First-principles data

## anatase TiO₂ (101) (bulk I41/amd, free-standing slab, 6 cation layers), 2×1 cell, bare, doped with 2 Dy for Ti and 1 O vacancy per 39 Å² cell, dopants in the outermost cation layer
one-shot HSE06 on r2SCAN+rVV10 orbitals and geometries results
remark: not checked against measurements
solution energy (taking up bixbyite Dy2O3 and giving off rutile TiO2): 0.755 eV per Dy